Calculated properties

Task: estimate the MACE-MPA-0 (machine-learned potential) result for Ti₄Cu₉Ag₃ [No. 221] (remark: doubtful: the cell and its end members may not have kept one structure).
Answer: ΔE_mix vs. Fm3̄m TiCu₃ and Fm3̄m TiAg₃ 14.18 meV/atom